Simulation summary

Calculations on the (001) surface of ScAu2Si (Cmcm) (3.5 Å film) with DFT (PBEsol) yield a density of states within about 0.2 eV of the Fermi level of 0.929 states/eV per atom.
With r2SCAN meta-GGA, we obtain for Co-site Ga in cubic TiCo (No. 221) (1 in 16) a density of states within about 0.4 eV of the Fermi level of 0.664 states/eV per atom, a spin polarisation near the Fermi level of 62.03 %, a net spin moment of the cell of 13.88 μB and a largest spin moment on one atom of 1.355 μB.
Calculations on a neutral Cl interstitial in Na2CdSnCl6 (R3) (40-atom cell, from the pure elements) with r2SCAN meta-GGA yield a formation energy of 0.65 eV.
Calculations on a (110)-oriented surface of tetragonal Pt₂Ni₃Al₅ (No. 123) (4.2 Å film) with HISS yield a calculated band gap of 0.00 eV.
Calculations on tetragonal Sc₄HfRu (No. 123) with HSE06 hybrid DFT (remark: doubtful: it includes the strain energy of another functional's geometry) yield a formation energy of -0.30 eV/atom.
Calculations on rhombohedral Sc₂MnTiO₆ (No. 146) with MS1 yield a calculated widest gap near the Fermi level of 1.898 eV and a calculated gap between filled and empty levels of 1.898 eV.
Calculations on Sc2TaB2 (C2/c) with r2SCAN meta-GGA yield a volume of 16.3 Å³/atom.
With BEEF-vdW, we obtain for a neutral Hg-on-Zn antisite defect (site 2 of 3) in trigonal Cd₂HgZn₃S₆ (No. 156) (36-atom cell) a calculated widest gap near the Fermi level of 0.883 eV and a calculated gap between filled and empty levels of 0.883 eV.
With EAM (force field), we obtain for tetragonal NiAg₂Al₄ (No. 107) a volume of 16.0 Å³/atom.
Calculations on the (110) surface of HgZnSe2 (I-42d) (8.3 Å film) with HSE06 hybrid DFT yield a calculated smallest direct gap of 1.924 eV.
Calculations on rhombohedral InGa₃P₂As₂ (No. 160) with HSE06 hybrid DFT yield a calculated widest gap near the Fermi level of 1.018 eV and a calculated gap between filled and empty levels of 1.018 eV.
With r2SCAN meta-GGA, we obtain for Cr-site Ta in cubic FrCrN₂ (No. 227) (1 in 8) (remark: doubtful) a substitution energy of -1.72 eV.
Calculations on U2SbN2 (P-3m1) with DFT (PBEsol) yield a magnetic moment of 0.57 μB/atom.
Calculations on P substituting for O in Na2Ba2UO2S4 (P-1) (1 in 6) with DD-r²SCANH yield a calculated gap between filled and empty levels of 1.907 eV, a net spin moment of the cell of 1 μB and a largest spin moment on one atom of 0.908 μB.
With optB88-vdW, we obtain for W-site Pt (next to 6 Se) in trigonal W₃MoSe₃Te₅ (No. 156) (1 in 9) (remark: doubtful: the moment doesn't fit the electron count, so bands are partly filled on this k-mesh) a calculated gap between filled and empty levels of 0.000 eV.
Calculations on Ta-site Mo in tetragonal TaPt₉Cu₂ (No. 123) (1 in 4) with rev-vdW-DF2 yield a density of states within about 0.4 eV of the Fermi level of 0.900 states/eV per atom.
With DFT (PBEsol), we obtain for Ge-site Re in L12 Fe₃Ge (1 in 8) (remark: doubtful) a substitution energy of 1.02 eV.
Calculations on W substituting for Mo in MoVSe2Te2 (P3m1) (1 in 4) with DFT (PBEsol) (remark: doubtful: it includes the strain energy of another functional's geometry) yield a substitution energy of 0.52 eV.
With DFT (PBEsol), we obtain for a (010)-oriented surface of orthorhombic ordered Mg₀.₂₅Zn₀.₇₅O (No. 63) (7.8 Å film) a surface energy of 2.63 J/m2.
Calculations on Ga-site Cd (12-fold site) in hexagonal YCu₄Ga₆ (No. 187) (1 in 18) with PET-MAD-S 1.6 (machine-learned potential) yield a substitution energy of 0.44 eV.
Calculations on O-site As (2-fold site) in trigonal Ba₅V₅O₁₄ (No. 164) (1 in 14) with r2SCAN meta-GGA yield a net spin moment of the cell of 6 μB and a largest spin moment on one atom of 1.798 μB.
With HSE06 hybrid DFT, we obtain for a neutral Zn-on-Ga antisite defect in hexagonal SrZn₃Ga₂ (No. 191) (36-atom cell) a density of states within about 0.4 eV of the Fermi level of 0.266 states/eV per atom.
Calculations on B-site Ge in low-pressure Mg₃BN₃ (1 in 8) with DFT (PBEsol) yield a calculated gap between filled and empty levels of 0.000 eV.
Calculations on a (100)-oriented surface of tetragonal HfZrTa₂Si₂ (No. 107) (5.7 Å film) with r²SCAN+SOC yield a work function of 3.97 eV.
With r2SCAN meta-GGA, we obtain for rhombohedral Rb₄PtAs₂ (No. 166) a density of states within about 0.2 eV of the Fermi level of 0.978 states/eV per atom.
With DFT-LDA, we obtain for a two-dimensional crystal of rhombohedral Bi₂Te₃ (No. 160) (3 layers) (remark: doubtful) an electron affinity of 4.79 eV. In the lab, Bi2Te3 (R-3m) shows an electron affinity of 5.2 eV.
Calculations on the (110) surface of Cd2HgSSe2 (Cmc21) (12.8 Å film) with DFT (PBEsol) yield a surface energy of 0.25 J/m2.
With rVV10, we obtain for Mo2S2SeTe (R3m) an elastic constant C13 of 17.99 GPa, an elastic constant C33 of 54.66 GPa, an elastic constant C44 of 14.05 GPa and a Poisson's ratio (Hill average) of 0.252.
With DSH, we obtain for a neutral O self-interstitial in triclinic Y₃PO₃ (No. 2) (28-atom cell) a calculated widest gap near the Fermi level of 2.469 eV and a calculated gap between filled and empty levels of 2.469 eV.
Calculations on a (001)-oriented surface of tetragonal CaMgGe (No. 129) (14.6 Å film) with HSE12s (remark: doubtful: it includes the strain energy of another functional's geometry) yield a surface energy of 0.54 J/m2.
With MACE-MPA-0 (machine-learned potential), we obtain for W substituting for Nb in Ti3NbN (R-3m) (1 in 7) a substitution energy of 0.21 eV.
Calculations on a neutral Zn vacancy (next to 1 Pt and 2 Zn) in Y2PtZn3 (Pmm2) (24-atom cell) with r²SCAN+D3(BJ)-ATM yield a density of states within about 0.4 eV of the Fermi level of 0.616 states/eV per atom.